Simulation summary

At the ωB97M-V//r²SCAN+rVV10 level, the etch reaction SnF4(s) + 4 H2O(g) → Sn(OH)4(g) + 4 HF(g) of periodic bulk crystal of SnF4 [I4/mmm] (remark: only r2SCAN+rVV10 has a lab check's verdict) shows an energy change of the overall reaction per etched atom of 3.01 eV.
At the r²SCAN+rVV10 level, the reaction Fe* + 3 F* + 2 Hhfac(g) → Fe vacancy + FeF(hfac)2(g) + 2 HF(g) at a top Fe atom (originally bonded to 5 F) on fivefold site of FeF3(01-12) (1.33 nm^2 surface supercell) (remark: this method missed its lab check on which materials etch) shows an energy change of the overall reaction per etched atom of 3.66 eV.
According to rev-vdW-DF2//r²SCAN+rVV10, the reaction Cd* + 2 F* + SiBr4(g) → Cd vacancy + CdFBr(g) + SiFBr3(g) at a top Cd atom (originally bonded to 7 F) on (111)-oriented CdF2 surface (1.50 nm^2 surface supercell) (remark: r2SCAN+rVV10 missed its lab check on which materials etch) has an energy change of the overall reaction per etched atom of 2.27 eV.
At the HSE06-D3(BJ)//r²SCAN+rVV10 level, the etch reaction CuCl(s) + H2(g) → CuH(g) + HCl(g) of periodic bulk crystal of CuCl [F-43m] (remark: only r2SCAN+rVV10 has a lab check's verdict) shows an energy change of the overall reaction per etched atom of 3.60 eV.
At the RPBE//r²SCAN+rVV10 level, the reaction Y* + 3 F* + TMEDA(g) → Y vacancy + YF3(TMEDA)(g) (TMEDA = tetramethylethylenediamine) at a top Y atom (originally bonded to 3 O and 3 F) on fluorinated bixbyite Y2O3(111), with 3.1 F per nm² (1.94 nm² cell) (remark: not checked against measurements) shows an energy change of the overall reaction per etched atom of 4.59 eV.
According to rev-vdW-DF2//r²SCAN+rVV10, the etch reaction CrF3(s) + Hacac(g) → CrF2(acac)(g) + HF(g) of bulk CrF3 [R-3c] (remark: only r2SCAN+rVV10 has a lab check's verdict) has an energy change of the overall reaction per etched atom of 2.24 eV.
According to rev-vdW-DF2//r²SCAN+rVV10, the etch reaction MnCl2(s) + 2 iPrOH(g) → Mn(OiPr)2(g) + 2 HCl(g) of periodic bulk crystal of MnCl2 [R-3m] (remark: only r2SCAN+rVV10 has a lab check's verdict) has an energy change of the overall reaction per etched atom of 3.37 eV.
According to HSE06-D3(BJ)//r²SCAN+rVV10, the etch reaction CuCl2(s) + 2 PEt3(g) → CuCl2(PEt3)2(g) of periodic bulk crystal of CuCl2 [C2/m] (remark: only r2SCAN+rVV10 has a lab check's verdict) has an energy change of the overall reaction per etched atom of -1.09 eV.
At the ωB97M-V//r²SCAN+rVV10 level, the etch reaction SrF2(s) + 2 PMe3(g) → SrF2(PMe3)2(g) of periodic bulk crystal of SrF2 [Fm-3m] (remark: only r2SCAN+rVV10 has a lab check's verdict) shows an energy change of the overall reaction per etched atom of 3.18 eV.
At the rev-vdW-DF2//r²SCAN+rVV10 level, the etch reaction LiF(s) + PEt3(g) → LiF(PEt3)(g) of periodic bulk crystal of LiF [Fm-3m] (remark: only r2SCAN+rVV10 has a lab check's verdict) shows an energy change of the overall reaction per etched atom of 1.99 eV.
At the r²SCAN+rVV10 level, the etch reaction CuBr(s) + HCl(g) → CuCl(g) + HBr(g) of periodic bulk crystal of CuBr [F-43m] shows an energy change of the overall reaction per etched atom of 2.87 eV.
At the rev-vdW-DF2//r²SCAN+rVV10 level, the reaction Fe* + 2 Cl* + pyridine(g) → Fe vacancy + FeCl2(py)(g) (py = pyridine) at a top Fe atom (originally bonded to 5 Cl) on (10-14)-oriented FeCl2 surface (1.50 nm^2 surface supercell) (remark: not checked against measurements; includes a rearrangement of the surface; its electronic state is in doubt; the vacancy's form may be peculiar to r2SCAN+rVV10) shows an energy change of the overall reaction per etched atom of 0.17 eV.